DFT results

InTe(111) deposited on Sr₃GaN₃(0001)
functional: r2SCAN+rVV10
shortest distance across: 2.18 Å
interface dipole: 1.64 eV